Task: estimate the r2SCAN result for BaPtAuZn2 (space group I4mm).
Answer: first-neighbor distance r(Pt–Zn) 2.55 Å, first-neighbor distance r(Au–Zn) 2.67 Å and first-neighbor distance r(Ba–Au) 3.43 Å

Q: What does r2SCAN give for LaPO4 (space group P21/c)?
A: The first-neighbor distance r(P–O) is 1.53 Å and the first-neighbor distance r(La–O) is 2.48 Å.

Q: What does r2SCAN give for Rh₃B₂ (space group Fdd2)?
A: The first-neighbor distance r(Rh–B) is 2.08 Å.

Q: What does r2SCAN give for Na2Ca(CO3)2 (space group R-3)?
A: The first-neighbor distance r(C–O) is 1.29 Å, the first-neighbor distance r(Ca–O) is 2.33 Å and the first-neighbor distance r(Na–O) is 2.34 Å.